DFT results

ScNbN2 (space group P3m1) by N12-SX → computed band gap 0.00 eV